First-principles data

Compound, Space group, Method, Remark, ΔH_f [eV/atom]
Rb₂NiS₂, Immm, MACE-MPA-0+D3(BJ) (machine-learned potential), -, -0.94
TaCu₂Al, P4mm, r2SCAN+SOC, -, -0.14
Sc₄SbTeSeS, P2/m, BLYP, doubtful: it includes the strain energy of another functional's geometry, -1.36
HfTiZnGa, I-4m2, DFT-HSE06, doubtful: it includes the strain energy of another functional's geometry, -0.32